First-principles data

Calculations on Sb substituting for Pt in PtN2 in Pa-3 (1 in 16) with r2SCAN meta-GGA yield an a of 4.847 angstrom, a mean dopant-site bond length (CN = 6) of 2.146 angstrom and a change in average atomic volume of 1.659 %.

Calculations on barium tungstate (BaWO4) in No. 11 with TM (remark: doubtful: it includes the strain energy of another functional's geometry) yield an enthalpy of formation of -2.60 eV/atom. Experimentally, BaWO4 (I41/a) has a formation enthalpy of -402 kcal/mol (298 K).

Calculations on neutral B_Pd in Ba2Pd6BSb in No. 12 (30-atom cell, from the pure elements) with r2SCAN+SOC (remark: doubtful: it includes the strain energy of another functional's geometry) yield a defect formation energy of 1.68 eV.

Calculations on calcium hexafluorotitanate (CaTiF6) in No. 225 with BEEF-vdW (remark: doubtful: it includes the strain energy of another functional's geometry) yield an enthalpy of formation of -3.75 eV/atom.

With GGA-PBEsol, we obtain for neutral Cu_i in TlIrCrO6 in No. 149 (27-atom cell) (remark: doubtful) a density of electronic states g(E) within roughly 0.4 eV on either side of the Fermi level of 0.564 states/eV per atom, a spin polarisation in the vicinity of the Fermi level of 42.32 %, a M_tot per cell of 1.153 Bohr magnetons and a highest spin moment of any atom of 1.603 Bohr magnetons.

With SevenNet-l3i5 (machine-learned potential), we obtain for Mn substituting for Co in Nb2Fe3Co in R-3m (1 in 4) an energy of substitution of 0.00 eV.

With N12-SX, we obtain for Pt3SeS5 in No. 8 (remark: doubtful) a CBM effective mass of 0.35 mₑ.

With HISS, we obtain for As_S (site 5 of 5) in ordered Hf0.5Zr0.5S1.25Se0.75 in No. 156 (1 in 15) (remark: doubtful) a calculated largest energy gap near the Fermi level of 0.807 eV.

Calculations on Ti2CdAu in P21/m with DFT-LDA yield a density of electronic states g(E) within roughly 0.4 eV on either side of the Fermi level of 0.800 states/eV per atom.

With HSE06 hybrid DFT, we obtain for a slab cut parallel to the (110) plane of VNi5 (about 9 Å thick ({311} on the underlying cubic axes), with Pd for the outermost Ni) a work function φ of 4.62 eV.

Calculations on Cd_Bi in bismuth oxyselenide (Bi2O2Se) in No. 139 (1 in 10) with r2SCAN meta-GGA (remark: doubtful) yield a M_tot per cell of 1 Bohr magnetons.

Calculations on Co3In2O8 in No. 12 with r2SCAN meta-GGA yield an enthalpy of formation of -1.48 eV/atom.

Calculations on ordered PdSe0.25S1.75 in No. 156 with r2SCAN+D3(BJ) yield a calculated band gap E_g of 0.00 eV.

Calculations on the (100) face of ordered Mg0.4Cd0.6Te in No. 5 (5.1 Å film) with HSE06 hybrid DFT yield an ionization potential of 6.14 eV.

Calculations on Ti2W7 in P-3m1 with rev-vdW-DF2 yield a density of electronic states g(E) within roughly 0.4 eV on either side of the Fermi level of 0.712 states/eV per atom.

Calculations on the (10-10) face of Zr2V3Ru in No. 194 (4.5 Å film) with HSE06 hybrid DFT (remark: doubtful: it includes the strain energy of another functional's geometry) yield a surface energy γ of 2.32 J m⁻².

Calculations on the (010) face of Mg2CdS3 in No. 43 (18.1 Å film) with HSE06 hybrid DFT yield a surface energy γ of 0.52 J m⁻².

Calculations on Pd_Ag (next to 10 Ag and 2 Ni) in NiAg8 in No. 139 (1 in 24) with HSE06 hybrid DFT yield an energy of substitution of -0.36 eV.

With r2SCAN meta-GGA, we obtain for a sheet of VSe2 a highest spin moment of any atom of 1.124 Bohr magnetons.

With HISS+SOC, we obtain for the (101) face of BaRh2B2 in No. 139 (11.0 Å film) a calculated band gap E_g of 0.00 eV.

With GGA-PBEsol, we obtain for Ni substituting for Co in Ti2CoGa in P4/mmm (1 in 8) an a of 2.761 angstrom, a length of lattice vector c of 7.286 angstrom, a mean dopant-site bond length (CN = 12) of 2.625 angstrom and a change in average atomic volume of 0.080 %.

With r2SCAN meta-GGA, we obtain for Mo_Ru in B2 ruthenium aluminide (1 in 16) a density of electronic states g(E) within roughly 0.4 eV on either side of the Fermi level of 0.604 states/eV per atom.

Calculations on Sn_As in H2CuFe2As2O10 in No. 2 (1 in 4) with r2SCAN meta-GGA (remark: not the ground state) yield a M_tot per cell of 21 Bohr magnetons and a highest spin moment of any atom of 4.026 Bohr magnetons.

With HSE06 hybrid DFT, we obtain for the (100) face of BeCd3S4 in No. 121 (14.0 Å film) an ionization potential of 6.74 eV.

Calculations on a neutral Au vacancy (4-fold site) in La2AgAu3Sn4 in P-4m2 (30-atom cell, from the pure elements) with r2SCAN meta-GGA yield a defect formation energy of 1.15 eV.

With r2SCAN+rVV10, we obtain for the (100) face of TiPdNiAu in No. 119 (11.5 Å film) a calculated band gap E_g of 0.00 eV.

With r2SCAN meta-GGA, we obtain for NaRuBi2O6 in No. 146 a density of electronic states g(E) within roughly 0.4 eV on either side of the Fermi level of 0.490 states/eV per atom.

With r2SCAN meta-GGA, we obtain for P_Al in rhombohedral perovskite lanthanum aluminate (12.5% P) an a of 5.436 angstrom, a length of lattice vector c of 13.20 angstrom, a mean dopant-site bond length (CN = 6) of 2.038 angstrom and a change in average atomic volume of 3.247 %.

Calculations on Li_Zn in TiCu4ZnAl2 in No. 123 (1 in 4) with r2SCAN meta-GGA yield a density of electronic states g(E) within roughly 0.4 eV on either side of the Fermi level of 0.366 states/eV per atom.

With GGA-PBEsol, we obtain for W_Nb in Zr2Ti2NbN5 in No. 166 (1 in 4) a density of electronic states g(E) within roughly 0.4 eV on either side of the Fermi level of 0.403 states/eV per atom.

With r2SCAN+D4, we obtain for a two-dimensional crystal of Li2SeI6 in No. 148 (3 layers) an ionization potential of 6.59 eV.

Calculations on a neutral V-on-Hf antisite (site 3 of 4) in VHf4TaC6 in P1 (36-atom cell) with GGA-PBEsol yield a density of electronic states g(E) within roughly 0.4 eV on either side of the Fermi level of 0.341 states/eV per atom.